Computed values

Compound; Symmetry; System; Method; Remark; Result; expt.
Sn5Si3; P-43m; cell parameters taken from Sn5Ge3; HSE06; -; theoretical band gap 0.24 eV; -
CdHgZn2Se4; P3m1; P3m1 order with 40% unlike pairs; PET-OMAD-S (machine-learned potential); -; volume 25.3 Å³/atom; -
SnSb2Se2Te2; -; sheet; r2SCAN; doubtful; electron affinity 4.24 eV; -
MoW3O12; P4/mmm; (001) in-plane biaxial strain of +0.5%; PBE; doubtful: the gap is so narrow that the bands may be crossed or inverted; theoretical smallest direct gap 0.147 eV; -
Cu3Co; Cmmm; -; PBEsol; -; magnetic moment 0.36 μB/atom; -
GaB3N2Sb2; P3m1; -; r²SCAN+rVV10; -; density of states within about 0.2 eV of the Fermi level 0.155 states/eV per atom; -
Ta2LiNaO6; R3; -; MACE-MPA-0 (machine-learned potential); -; lowest optical phonon at the zone centre (negative if imaginary) 122.5 cm⁻¹; -
Sb4S3Se3; Pm; -; LDA; doubtful: it includes the strain energy of another functional's geometry; formation energy -0.30 eV/atom; -
TiHfAl4O10; Amm2; (001) in-plane biaxial strain of +1.2%; PBEsol; -; "hole mass (harmonic mean over directions) 1.083 m_e; energy relative to the unstrained cell 3.202 meV/atom; mean in-plane stress, positive in tension 4.291 GPa"; -
OsNbLi2O6; R3; ε_biax = -2.4% in the (0001) plane, all other strains zero; PBE; -; "mean distance to the nearest neighbour 1.945 Å; shortest distance from Nb to its first shell of neighbours 1.949 Å; longest distance from Nb to its first shell of neighbours 2.011 Å"; -
Sn2FeMn5; Amm2; ε_biax = +2.4% in the (010) plane, all other strains zero; rev-vdW-DF2; -; theoretical band gap 0.00 eV; -
cubic TiCaO3; -; -; PBE; -; theoretical smallest direct gap 2.355 eV; TiCaO3 (orthorhombic perovskite, Pnma): smallest direct gap = 3.5 eV (Gamma-Gamma, approximate)
Ga2InP3; Imm2; -; LDA; -; volume 21.5 Å³/atom; -
GeBiSbS4; R3m; (0001) in-plane biaxial strain of +1%; rev-vdW-DF2; -; "lattice constant a 3.951 Å; lattice constant c 37.31 Å; density 5.250 g/cm³; mean distance to the nearest neighbour 2.702 Å; shortest distance from Bi to its first shell of neighbours 2.759 Å; longest distance from Bi to its first shell of neighbours 2.930 Å"; -
ScAlO3 perovskite; Pnma; -0.75% biaxial strain in the (010) plane; PBEsol; -; "longest distance from O to its first shell of neighbours 2.297 Å; strain normal to the (010) plane 0.717 %"; -
Mo3WS8; Imm2; -; PBE+D3(BJ); -; "lattice constant a 3.150 Å; lattice constant b 24.16 Å; lattice constant c 5.456 Å; density 5.824 g/cm³; mean distance to the nearest neighbour 2.400 Å; shortest distance from S to its first shell of neighbours 2.399 Å"; -